| formula | system | method | remark | intrinsic coercive field for forward switching, from the steepest slope of the energy path [MV/cm] | E$_c$,int from the path's maximum slope, backward direction [MV/cm] |
|---|---|---|---|---|---|
| polar orthorhombic (Pca21) ZrO$_2$ with Gd on 6.25% of the cation sites and compensating vacancies on 1.56% of the O sites | (111) thin film, in-plane biaxial strain -2%, one Zr$_{30}$Gd$_2$O$_{63}$ quasirandom supercell, homogeneous ferroelectric switching along the polar/spacer layer-exchange path | PBEsol | the same calculation in r2SCAN+rVV10 missed its lab check; the polar phase is strongly distorted; real films switch at far lower fields | 4.9 | 3.7 |
| AlN (wurtzite), Dy content 4.17% of cation sites | zero stress, one Al$_{46}$Dy$_2$N$_{48}$ SQS supercell, coherent switching path through the planar layered-hexagonal structure | LDA | the same calculation in r2SCAN+rVV10 missed its lab check; real films switch at far lower fields | 26.9 | 27.0 |
| polar orthorhombic (Pca21) HfO2 with Ce on 12.5% of the cation sites, with the dopants filling adjacent cation planes in turn, normal to the polar phase's c axis | stress-free, Hf28Ce4O64 cell, uniform polarization reversal through the tetragonal structure | LDA | the same calculation in r2SCAN+rVV10 missed its lab check; real films switch at far lower fields | 11.1 | 11.1 |
| wurtzite-type GaN containing Zr at 12.5% of cation sites and charge-balancing cation vacancies at 4.17% of cation sites | zero stress, one Ga$_{40}$Zr$_6$N$_{48}$ SQS supercell, coherent switching path through the planar layered-hexagonal structure | LDA | the same calculation in r2SCAN+rVV10 missed its lab check; real films switch at far lower fields | 27.5 | 27.1 |
| Hf$_{0.5}$Zr$_{0.5}$O$_2$ in the polar orthorhombic Pca2_1 phase | (111) layer under equibiaxial strain of -2%, one Hf$_{16}$Zr$_{16}$O$_{64}$ special quasi-random cell, domain-wall-free polarization reversal through the tetragonal phase | PBEsol | the same calculation in r2SCAN+rVV10 missed its lab check; real films switch at far lower fields | 11.3 | 12.0 |
| HfO$_2$ in the polar orthorhombic Pca2_1 structure with La replacing 3.12% and Al replacing 3.12% of the cations, charge-balanced by vacancies on 1.56% of the O sites | zero stress, one Hf$_{30}$LaAlO$_{63}$ SQS supercell, coherent switching, oxygen moving across the cation planes, Pbcm pathway | r²SCAN+rVV10 | this method missed its lab check; real films switch at far lower fields | 18.4 | 16.0 |
| polar orthorhombic (Pca21) HfO$_2$ with Sr on 3.12% of the cation sites and compensating vacancies on 1.56% of the O sites | (111) thin film, in-plane biaxial strain +2%, one Hf$_{31}$SrO$_{63}$ quasirandom supercell, homogeneous ferroelectric switching along the polar/spacer layer-exchange path | r2SCAN | the same calculation in r2SCAN+rVV10 missed its lab check; another path to the same state is lower; real films switch at far lower fields | 10.4 | 9.3 |
| AlN (wurtzite), Y content 16.7% of cation sites | (0001) film with ε$_{xx}$ = ε$_{yy}$ = 0% in the film plane, one Al$_{40}$Y$_8$N$_{48}$ SQS supercell, all dipoles reversed together via the layered hexagonal structure | PBEsol | the same calculation in r2SCAN+rVV10 missed its lab check; real films switch at far lower fields | 30.2 | 29.8 |
| HfO$_2$ in the polar orthorhombic Pca2_1 structure with La replacing 6.25% and Y replacing 6.25% of the cations, charge-balanced by vacancies on 3.12% of the O sites | 0 GPa, one Hf$_{28}$La$_2$Y$_2$O$_{62}$ quasirandom supercell, spatially uniform +P to −P switching, tetragonal pathway | r²SCAN+rVV10 | this method missed its lab check; includes an atom's hop to another site; the tetragonal structure is distorted; real films switch at far lower fields | 9.8 | 12.9 |
| ZrO$_2$ in the polar orthorhombic Pca2_1 structure with Y replacing 3.12% and Sc replacing 3.12% of the cations, charge-balanced by vacancies on 1.56% of the O sites | zero stress, one Zr$_{30}$YScO$_{63}$ SQS supercell, coherent switching, oxygen moving across the cation planes, Pbcm pathway | PBEsol | the same calculation in r2SCAN+rVV10 missed its lab check; real films switch at far lower fields | 15.2 | 14.8 |
| layer-ordered wurtzite AlN with Sc on 16.7% of cation sites, all in every second (0001) cation layer | σ = 0, Al$_{40}$Sc$_8$N$_{48}$ cell, uniform +P → layered hexagonal → −P switching | PBEsol | the same calculation in r2SCAN+rVV10 missed its lab check; real films switch at far lower fields | 18.9 | 19.0 |
| wurtzite AlN with B on 16.7% of the cation sites | (0001) film at +1% biaxial strain, one quasi-random Al40B8N48 cell, uniform polarization reversal through the layered hexagonal structure | r²SCAN+rVV10 | this method missed its lab check; real films switch at far lower fields | 35.0 | 34.5 |